Relaxed structures from a DFT study of SiH3(NMe2) adsorbed on Si(100)-(2×1), with one Br on each dimer atom

They can include metastable forms and reference structures, such as a clean host or a free molecule. Learned potentials proposed many of the starting structures, and made any amorphous part.

A slab (Br8C2H25NSi57), relaxed in r2SCAN+rVV10 with the first 32 atoms held:
93
Lattice="10.8715 0 0 0 10.8715 0 0 0 32" pbc="T T F"
H 0.806 0.806 5.004
H 6.24 0.804 5
H 1.912 1.912 5.004
H 7.349 1.914 5
H 3.524 3.524 5.004
H 8.958 3.522 5
H 4.63 4.63 5.004
H 10.067 4.632 5
H 0.804 6.24 5
H 6.242 6.242 5.004
H 1.914 7.349 5
H 7.348 7.348 5.004
H 3.522 8.958 5
H 8.959 8.959 5.004
H 4.632 10.067 5
H 10.066 10.066 5.004
Si 0 0 5.927
Si 5.436 0 5.927
Si 2.718 2.718 5.927
Si 8.154 2.718 5.927
Si 0 5.436 5.927
Si 5.436 5.436 5.927
Si 2.718 8.154 5.927
Si 8.154 8.154 5.927
Si 4.077 1.359 7.286
Si 9.513 1.359 7.286
Si 1.359 4.077 7.286
Si 6.795 4.077 7.286
Si 4.077 6.795 7.286
Si 9.513 6.795 7.286
Si 1.359 9.513 7.286
Si 6.795 9.513 7.286
Si 8.132 0.022 8.641
Si 5.458 2.696 8.643
Si 10.85 2.74 8.643
Si 8.176 5.414 8.643
Si 2.696 5.458 8.641
Si 0.022 8.132 8.643
Si 5.415 8.175 8.643
Si 2.739 10.851 8.643
Si 1.358 1.36 9.923
Si 4.076 4.078 9.92
Si 6.795 6.795 9.923
Si 9.511 9.513 9.921
Si 6.796 1.359 10.077
Si 9.512 4.077 10.079
Si 1.359 6.793 10.077
Si 4.077 9.513 10.077
Si 10.868 0 11.242
Si 2.718 2.721 11.242
Si 5.435 5.435 11.242
Si 8.155 8.154 11.244
Si 5.436 0.001 11.473
Si 8.154 2.717 11.476
Si 0 5.435 11.476
Si 2.717 8.153 11.473
Si 9.578 1.293 12.728
Si 4.01 1.424 12.72
Si 1.423 4.009 12.727
Si 6.728 4.141 12.724
Si 4.141 6.728 12.722
Si 9.449 6.861 12.726
Si 6.859 9.447 12.724
Si 1.291 9.578 12.719
Si 2.219 0.496 13.929
Si 0.512 2.204 13.934
Si 4.928 3.222 13.931
Si 3.221 4.932 13.934
Si 7.651 5.939 13.931
Si 5.941 7.646 13.93
Si 10.369 8.66 13.936
Si 8.656 10.365 13.935
Br 8.127 0.007 16.034
Br 0.007 2.707 16.042
Br 5.442 2.716 16.037
Br 8.177 5.423 16.028
Br 2.705 5.454 16.032
Br 0.023 8.164 16.038
Br 5.413 8.151 16.028
Br 2.762 10.845 16.019
H 5.377 0.367 18.111
H 3.377 1.771 18.515
H 3.263 8.067 18.561
H 5.388 9.583 18.729
C 5.022 10.592 18.924
H 1.272 9.423 19.008
N 3.573 10.607 18.984
H 1.939 1.028 19.223
C 3.029 1.052 19.266
Si 2.693 9.181 19.362
H 5.481 0.072 19.86
H 3.33 1.425 20.255
H 2.741 8.768 20.797

A slab (Br8C2H25NSi57), relaxed in r2SCAN+rVV10 with the first 32 atoms held:
93
Lattice="10.8715 0 0 0 10.8715 0 0 0 32" pbc="T T F"
H 0.806 0.806 5.004
H 6.24 0.804 5
H 1.912 1.912 5.004
H 7.349 1.914 5
H 3.524 3.524 5.004
H 8.958 3.522 5
H 4.63 4.63 5.004
H 10.067 4.632 5
H 0.804 6.24 5
H 6.242 6.242 5.004
H 1.914 7.349 5
H 7.348 7.348 5.004
H 3.522 8.958 5
H 8.959 8.959 5.004
H 4.632 10.067 5
H 10.066 10.066 5.004
Si 0 0 5.927
Si 5.436 0 5.927
Si 2.718 2.718 5.927
Si 8.154 2.718 5.927
Si 0 5.436 5.927
Si 5.436 5.436 5.927
Si 2.718 8.154 5.927
Si 8.154 8.154 5.927
Si 4.077 1.359 7.286
Si 9.513 1.359 7.286
Si 1.359 4.077 7.286
Si 6.795 4.077 7.286
Si 4.077 6.795 7.286
Si 9.513 6.795 7.286
Si 1.359 9.513 7.286
Si 6.795 9.513 7.286
Si 8.132 0.022 8.643
Si 5.458 2.696 8.642
Si 10.85 2.74 8.643
Si 8.176 5.414 8.643
Si 2.696 5.458 8.643
Si 0.022 8.132 8.642
Si 5.415 8.175 8.643
Si 2.74 10.851 8.643
Si 1.36 1.36 9.923
Si 4.078 4.077 9.921
Si 6.796 6.795 9.923
Si 9.514 9.513 9.92
Si 6.795 1.361 10.077
Si 9.513 4.077 10.079
Si 1.358 6.795 10.077
Si 4.077 9.513 10.077
Si 0 0 11.242
Si 2.719 2.72 11.244
Si 5.436 5.434 11.243
Si 8.157 8.155 11.242
Si 5.436 0.002 11.473
Si 8.152 2.72 11.476
Si -0.001 5.437 11.476
Si 2.717 8.153 11.473
Si 9.578 1.294 12.724
Si 4.012 1.425 12.725
Si 1.426 4.014 12.726
Si 6.729 4.144 12.729
Si 4.142 6.729 12.72
Si 9.445 6.86 12.728
Si 6.86 9.447 12.719
Si 1.293 9.578 12.723
Si 2.211 0.506 13.93
Si 0.504 2.216 13.931
Si 4.929 3.223 13.935
Si 3.224 4.935 13.937
Si 7.64 5.95 13.935
Si 5.933 7.657 13.93
Si 10.368 8.658 13.935
Si 8.659 10.365 13.93
Br 8.154 0.013 16.034
Br 5.441 2.695 16.035
Br 10.861 2.743 16.028
Br 8.143 5.444 16.042
Br 2.729 5.464 16.038
Br 0.016 8.144 16.034
Br 5.414 8.207 16.019
Br 2.718 10.849 16.027
H 5.832 0.013 18.09
H 7.228 8.887 18.51
H 2.645 8.796 18.592
H 4.176 0.037 18.707
C 5.184 10.54 18.906
H 3.994 6.797 19.017
N 5.194 9.092 18.978
H 6.483 7.457 19.23
C 6.508 8.547 19.264
Si 3.767 8.219 19.375
H 5.538 0.134 19.837
H 6.883 8.856 20.251
H 3.378 8.268 20.818

A slab (Br8C2H25NSi57), relaxed in r2SCAN+rVV10 with the first 32 atoms held:
93
Lattice="10.8715 0 0 0 10.8715 0 0 0 32" pbc="T T F"
H 0.806 0.806 5.004
H 6.24 0.804 5
H 1.912 1.912 5.004
H 7.349 1.914 5
H 3.524 3.524 5.004
H 8.958 3.522 5
H 4.63 4.63 5.004
H 10.067 4.632 5
H 0.804 6.24 5
H 6.242 6.242 5.004
H 1.914 7.349 5
H 7.348 7.348 5.004
H 3.522 8.958 5
H 8.959 8.959 5.004
H 4.632 10.067 5
H 10.066 10.066 5.004
Si 0 0 5.927
Si 5.436 0 5.927
Si 2.718 2.718 5.927
Si 8.154 2.718 5.927
Si 0 5.436 5.927
Si 5.436 5.436 5.927
Si 2.718 8.154 5.927
Si 8.154 8.154 5.927
Si 4.077 1.359 7.286
Si 9.513 1.359 7.286
Si 1.359 4.077 7.286
Si 6.795 4.077 7.286
Si 4.077 6.795 7.286
Si 9.513 6.795 7.286
Si 1.359 9.513 7.286
Si 6.795 9.513 7.286
Si 8.132 0.022 8.644
Si 5.458 2.696 8.643
Si 10.85 2.74 8.642
Si 8.176 5.414 8.642
Si 2.696 5.458 8.643
Si 0.021 8.133 8.643
Si 5.414 8.176 8.642
Si 2.74 10.85 8.642
Si 1.359 1.358 9.92
Si 4.077 4.077 9.922
Si 6.797 6.795 9.92
Si 9.513 9.513 9.924
Si 6.795 1.36 10.079
Si 9.512 4.077 10.077
Si 1.358 6.796 10.078
Si 4.077 9.513 10.076
Si 0 0.002 11.245
Si 2.716 2.716 11.242
Si 5.439 5.437 11.241
Si 8.153 8.153 11.245
Si 5.435 0 11.475
Si 8.154 2.719 11.477
Si 10.869 5.436 11.474
Si 2.718 8.156 11.473
Si 9.578 1.295 12.728
Si 4.009 1.423 12.725
Si 1.423 4.012 12.719
Si 6.729 4.144 12.726
Si 4.142 6.729 12.717
Si 9.445 6.859 12.727
Si 6.86 9.448 12.725
Si 1.294 9.58 12.725
Si 2.211 0.506 13.938
Si 0.506 2.218 13.934
Si 4.924 3.227 13.926
Si 3.218 4.936 13.927
Si 7.643 5.944 13.938
Si 5.935 7.652 13.931
Si 10.368 8.657 13.934
Si 8.66 10.366 13.935
Br 8.152 0.013 16.035
Br 5.436 2.7 16.027
Br 0.002 2.755 16.034
Br 8.144 5.433 16.044
Br 2.745 5.46 16.032
Br 0.019 8.127 16.027
Br 5.407 8.183 16.025
Br 2.713 10.858 16.04
H 4.767 4.917 18.39
H 2.838 8.256 18.488
H 2.661 3.705 18.669
H 4.85 6.624 18.832
H 0.748 7.054 18.921
N 2.966 5.736 19.089
C 4.415 5.663 19.112
H 1.241 4.561 19.284
Si 2.164 7.234 19.33
C 2.324 4.469 19.381
H 4.802 5.386 20.103
H 2.55 4.107 20.394
H 2.166 7.742 20.736

A slab (Br8C2H25NSi57), relaxed in r2SCAN+rVV10 with the first 32 atoms held:
93
Lattice="10.8715 0 0 0 10.8715 0 0 0 32" pbc="T T F"
H 0.806 0.806 5.004
H 6.24 0.804 5
H 1.912 1.912 5.004
H 7.349 1.914 5
H 3.524 3.524 5.004
H 8.958 3.522 5
H 4.63 4.63 5.004
H 10.067 4.632 5
H 0.804 6.24 5
H 6.242 6.242 5.004
H 1.914 7.349 5
H 7.348 7.348 5.004
H 3.522 8.958 5
H 8.959 8.959 5.004
H 4.632 10.067 5
H 10.066 10.066 5.004
Si 0 0 5.927
Si 5.436 0 5.927
Si 2.718 2.718 5.927
Si 8.154 2.718 5.927
Si 0 5.436 5.927
Si 5.436 5.436 5.927
Si 2.718 8.154 5.927
Si 8.154 8.154 5.927
Si 4.077 1.359 7.286
Si 9.513 1.359 7.286
Si 1.359 4.077 7.286
Si 6.795 4.077 7.286
Si 4.077 6.795 7.286
Si 9.513 6.795 7.286
Si 1.359 9.513 7.286
Si 6.795 9.513 7.286
Si 8.132 0.022 8.644
Si 5.458 2.696 8.643
Si 10.85 2.74 8.642
Si 8.177 5.414 8.642
Si 2.696 5.458 8.643
Si 0.021 8.133 8.643
Si 5.415 8.175 8.642
Si 2.74 10.85 8.642
Si 1.359 1.358 9.92
Si 4.078 4.077 9.922
Si 6.797 6.795 9.92
Si 9.513 9.513 9.924
Si 6.795 1.36 10.079
Si 9.512 4.077 10.077
Si 1.358 6.796 10.078
Si 4.077 9.513 10.076
Si 0.001 0.002 11.245
Si 2.717 2.716 11.242
Si 5.439 5.437 11.241
Si 8.154 8.153 11.245
Si 5.436 0 11.475
Si 8.154 2.719 11.477
Si 10.869 5.436 11.474
Si 2.718 8.155 11.473
Si 9.579 1.294 12.729
Si 4.01 1.423 12.725
Si 1.424 4.011 12.719
Si 6.73 4.144 12.726
Si 4.142 6.728 12.717
Si 9.445 6.859 12.727
Si 6.861 9.448 12.725
Si 1.294 9.579 12.726
Si 2.211 0.506 13.938
Si 0.506 2.218 13.934
Si 4.925 3.226 13.925
Si 3.219 4.935 13.927
Si 7.644 5.944 13.938
Si 5.935 7.652 13.931
Si 10.37 8.655 13.934
Si 8.661 10.364 13.936
Br 8.155 0.011 16.037
Br 5.438 2.698 16.026
Br 0.003 2.756 16.033
Br 8.142 5.434 16.045
Br 2.753 5.458 16.034
Br 0.022 8.124 16.027
Br 5.407 8.185 16.024
Br 2.712 10.858 16.04
H 4.826 4.951 18.372
H 2.846 8.251 18.505
H 2.744 3.696 18.663
H 4.883 6.653 18.835
H 0.776 7.011 18.928
N 3.016 5.73 19.091
C 4.466 5.681 19.105
H 1.312 4.524 19.289
Si 2.188 7.213 19.34
C 2.397 4.45 19.38
H 4.863 5.399 20.09
H 2.635 4.088 20.39
H 2.18 7.712 20.749
